Simulation summary

FePS3 (C2/m); r²SCAN+rVV10; computed band-gap energy: 0.00 eV
SrPbZrTiO6 (Pmm2); r2SCAN meta-GGA; computed band-gap energy: 2.77 eV
Al2Ge2O5 (P-3m1), using the Sc2Ge2O5 cell parameters; HSE06 hybrid DFT; computed band-gap energy: 1.57 eV
KMgSb (P4/nmm), -4.5% biaxial strain parallel to (110), zero out-of-plane strain; HSE06@PBE; computed band-gap energy: 1.88 eV
CuBeP (P4/nmm); DFT-LDA; computed band-gap energy: 0.00 eV
GaP (R-3m); r²SCAN+D4; computed band-gap energy: 1.01 eV [experimental value: GaP (zincblende, F-43m): band gap = 2.25 eV (indirect)]
ScSbSe2Te (R3m); PBE0; computed band-gap energy: 1.26 eV
CdHgBr2I2 (P-4m2); PBE+D3; computed band-gap energy: 1.19 eV
GeBiGaTe4, 2D sheet, using the GeBiSbTe4 cell parameters; r2SCAN meta-GGA; computed band-gap energy: 0.00 eV
rocksalt CrN (Fm-3m); DFT-LDA (remark: not the ground state); computed band-gap energy: 0.00 eV
SbVO4 (I-4m2); DFT (PBE) (remark: not the ground state); computed band-gap energy: 0.00 eV
CaSrHf2O6 (P4/mmm), at 12 GPa; HSE06 hybrid DFT; computed band-gap energy: 5.45 eV
TaNbSe3 (P21/m), at a pressure of 6 GPa; WC; computed band-gap energy: 0.00 eV
HfZrO4 (P-4m2), biaxial ε∥ = +1.2%, (001) plane; DFT (PBE); computed band-gap energy: 4.05 eV
InGaAl2N4 (P-42m), biaxial ε∥ = +1.5%, (100) plane; DFT-LDA; computed band-gap energy: 1.93 eV
V2RuCoGe2 (Pmn21); DFT-LDA; computed band-gap energy: 0.00 eV
Mo3TaS8 (P-6m2), on the lattice of Mo3VS8; DFT (PBEsol); computed band-gap energy: 0.00 eV
PbMnI4 (R-3m); DFT-LDA; computed band-gap energy: 1.20 eV
Ge8SSe7 (Pm), biaxial ε∥ = -2.4%, (001) plane; HSE06@PBE; computed band-gap energy: 0.73 eV
Hg4SeTe3 (R3m); r²SCAN+D4; computed band-gap energy: 0.00 eV
HfGeO4 (Cmmm), biaxial ε∥ = -1%, (001) plane; DFT-LDA; computed band-gap energy: 1.67 eV
LiCuCl2 (P3m1); DFT (PBEsol); computed band-gap energy: 1.33 eV
cubic KCdF3; GW (G0W0 from PBE); computed band-gap energy: 6.16 eV
Mg2Zn2TeSe3 (Fmm2), +1.5% biaxial strain parallel to (001), zero out-of-plane strain; DFT (PBE); computed band-gap energy: 1.44 eV
Pt2Mo-type VNi2, biaxial ε∥ = +1.5%, (010) plane; WC; computed band-gap energy: 0.00 eV
In2TeSe, sheet; DFT-LDA; computed band-gap energy: 1.09 eV
InGa4As2Sb3 (R3m); PBE+D3; computed band-gap energy: 0.00 eV
rocksalt CdS (Fm-3m); PBE0; computed band-gap energy: 1.70 eV [experimental value: CdS (greenockite, P63mc): band gap = 2.4 eV]
Sc2PbS4 (Pnma), biaxial ε∥ = +2.4%, (001) plane; LAK; computed band-gap energy: 2.15 eV
CsKH6HfO6 (R3); HSE06@PBE; computed band-gap energy: 6.61 eV
InGaO3 (Cm), [010] axis strained uniaxially by -1%; HSEsol; computed band-gap energy: 2.74 eV [experimental value: unstrained InGaO3 (β-Ga2O3 type, C2/m): band gap = 3.3 eV (approximate)]
SnGeO4 (Pnc2); DFT (PBEsol); computed band-gap energy: 1.30 eV